First-principles data

tetragonal Hf<sub>3</sub>MnNi<sub>12</sub> (space group No. 123); r2SCAN; plasma frequency: 2.97 eV; rms Fermi velocity: 3.94 ×10⁵ m/s; resistivity times mean free path: 27.5 ×10⁻¹⁶ Ω m²; lowest plasma frequency: 1.96 eV; highest plasma frequency: 3.36 eV; resistivity times mean free path along best axis: 21.2 ×10⁻¹⁶ Ω m²
rhombohedral CoNiO<sub>6</sub>Y<sub>2</sub> (space group No. 148); r2SCAN+U; electron mass (in the ab plane): 1.8 m_e; electron mass (along c): 0.91 m_e
monoclinic Ge<sub>4</sub>La<sub>2</sub>V<sub>3</sub> (space group No. 14); r2SCAN; states at the Fermi level: 0.55 per eV per atom
monoclinic BiS<sub>2</sub>Sc (space group No. 13); r2SCAN+rVV10; permittivity at 633 nm (ε1): 11; permittivity at 633 nm (ε2): 7.0
tetragonal Ag<sub>4</sub>PtY<sub>5</sub> (space group No. 123); r2SCAN; elastic constant (C11): 119 GPa; elastic constant (C12): 60.1 GPa; elastic constant (C13): 61.4 GPa; elastic constant (C33): 112 GPa; elastic constant (C44): 33.4 GPa; elastic constant (C66): 33.3 GPa
monoclinic O<sub>3</sub>Tm<sub>2</sub> (space group No. 12); r2SCAN (remark: 4f levels left out); calculated band gap: 4.77 eV [measured: O3Tm2 (Ia-3): band gap 5.4 eV]
monoclinic Ni<sub>3</sub>Rh<sub>7</sub> (space group No. 12); r2SCAN; states at the Fermi level per eV per atom of its element (Ni 3d): 0.84; states at the Fermi level per eV per atom of its element (Rh 4d): 1.10
triclinic C<sub>16</sub>H<sub>11</sub>FO<sub>4</sub> (space group No. 2); HSE06; calculated band gap: 2.85 eV
Tb4PtGa12 (space group Im-3m, cubic); r2SCAN; interband ε2 (0.5 eV): 116; interband ε2 (0.75 eV): 74; interband ε2 (1 eV): 46; interband ε2 (1.25 eV): 44; interband ε2 (1.5 eV): 38; interband ε2 (2 eV): 26
orthorhombic Mg<sub>6</sub>Pd<sub>5</sub>Rh (space group No. 65); r2SCAN; unscreened plasma energy of free electrons: 5.53 eV; least unscreened plasma energy over polarisations: 5.29 eV; lowest plasmon: 14.59 eV; plasmonic quality −ε1/ε2 at 633 nm: 0.70; sunlight absorbed by an opaque piece: 30 %; daylight through a 10 nm film: 34 %
RbScSnCl6 (space group P312); r2SCAN+rVV10; mean Bader charge (Rb): 0.89 e; mean Bader charge (Sc): 2.02 e; mean Bader charge (Sn): 1.37 e; mean Bader charge (Cl): -0.71 e
AgRuF7 (space group P21/c); r2SCAN+rVV10; electrons per atom (filled shells, Ag 4d): 9.3; band centre from the valence band top (filled shells, Ag 4d): -2.19 eV; electrons per atom (filled shells, Ru 4d): 5.2; band centre from the valence band top (filled shells, Ru 4d): -4.59 eV; electrons per atom (filled shells, F 2p): 5.5; band centre from the valence band top (filled shells, F 2p): -3.47 eV
triclinic Br<sub>3</sub>ClW (space group No. 2); r2SCAN+U+rVV10; Curie Weiss temperature: -24 K
hexagonal CaMg<sub>6</sub>Zn<sub>6</sub> (space group No. 191); r2SCAN; field gradient Vzz (Ca): 0.27 ×10²¹ V/m²; field gradient's asymmetry (Ca): 0.00; quadrupole coupling size (Ca): 0.266 MHz; highest NQR line (Ca): 0.057 MHz; field gradient Vzz (Zn): 0.80 ×10²¹ V/m²; field gradient's asymmetry (Zn): 0.44
monoclinic PtSe<sub>2</sub>TeY<sub>4</sub> (space group No. 10); r2SCAN+rVV10; volume: 25.5 Å³ per atom
LaPtIn2 (space group Cmcm); r2SCAN; energy of formation: -0.87 eV per atom